Calculated properties

GGA-PBEsol gives Ti on Al's site in B2 RuAl [Pm-3m] (remark: not checked against measurements) a one third of the trace of the isotropic elastic dipole tensor, Tr(P)/3 (positive if the defect expands the lattice) of 2.6 eV.

GGA-PBEsol gives Ag on W's site in W [Im-3m] (remark: this method missed its lab check) a one third of the trace of the isotropic elastic dipole tensor, Tr(P)/3 (positive if the defect expands the lattice) of 1.8 eV.

HSE gives substitutional manganese in diamond (C) (in its lowest form at each charge) a triply degenerate eigenvalue of the elastic dipole tensor (q = -1, E_F = E_v, > 0 for dilatation of the crystal) of 26.3 eV.

r²SCAN gives the point defect Ga_Ir in Ir (remark: the same calculation in PBEsol missed its lab check) a one third of the trace of the isotropic elastic dipole tensor, Tr(P)/3 (positive if the defect expands the lattice) of -0.1 eV.

GGA-PBEsol predicts that Ga on Co's site in fluorite-type CoSi2 [Fm-3m] (remark: not checked against measurements) has a one third of the trace of the isotropic elastic dipole tensor, Tr(P)/3 (positive if the defect expands the lattice) of 11.7 eV.

r²SCAN gives the point defect Bi_Si in Si (in its lowest form at each charge) a one third of the trace of the isotropic elastic dipole tensor, Tr(P)/3, in the 0 charge state (positive if the defect expands the lattice) of 8.3 eV.

DD-r2SCAN gives vanadium in an interstitial position in zinc-blende Si0.5Ge0.5 (an ordered alloy, in its lowest form at each charge) (remark: not checked against measurements) a triply degenerate eigenvalue of the elastic dipole tensor (q = +2, E_F = E_v, > 0 for dilatation of the crystal) of 5.7 eV.

HSE gives the point defect Zn_i in Ge (in its lowest form at each charge) a triply degenerate eigenvalue of the elastic dipole tensor (q = +1, E_F = E_v, > 0 for dilatation of the crystal) of 8.0 eV.

GGA-PBEsol predicts that the point defect F_i in AsGa (in the lowest form on its migration path) (remark: the same calculation in r2SCAN missed its lab check) has a triply degenerate eigenvalue of the elastic dipole tensor (q = -1, E_F = E_v, > 0 for dilatation of the crystal) of 2.1 eV.

GGA-PBEsol gives Cd on Ni's site in B2 NiAl [Pm-3m] (remark: not checked against measurements) a one third of the trace of the isotropic elastic dipole tensor, Tr(P)/3 (positive if the defect expands the lattice) of 12.1 eV.

HSEsol predicts that the point defect Na_Mg in MgO (in its lowest form at each charge) (remark: not checked against measurements) has a triply degenerate eigenvalue of the elastic dipole tensor (q = -1, E_F = E_v, > 0 for dilatation of the crystal) of 5.7 eV.

r²SCAN predicts that the point defect F_i in c-AsB (in the lowest form on its migration path) (remark: a rival form or path lies close; not checked against measurements) has a triply degenerate eigenvalue of the elastic dipole tensor (q = -1, E_F = E_v, > 0 for dilatation of the crystal) of 9.3 eV.

GGA-PBEsol predicts that the point defect Pd_Nb in Nb (remark: this method missed its lab check) has a one third of the trace of the isotropic elastic dipole tensor, Tr(P)/3 (positive if the defect expands the lattice) of -4.3 eV.

r²SCAN predicts that the point defect As_In in InP (in its lowest form at each charge) has a triply degenerate eigenvalue of the elastic dipole tensor (q = +1, E_F = E_v, > 0 for dilatation of the crystal) of -1.1 eV.

RPBE gives interstitial O in rock-salt TiN [Fm-3m] (in the lowest form on its migration path) (remark: not checked against measurements) a one third of the trace of the isotropic elastic dipole tensor, Tr(P)/3 (positive if the defect expands the lattice) of 20.3 eV.

GGA-PBEsol predicts that the point defect Ru_Ni in Ni (remark: the same calculation in RPBE missed its lab check) has a one third of the trace of the isotropic elastic dipole tensor, Tr(P)/3 (positive if the defect expands the lattice) of 5.7 eV.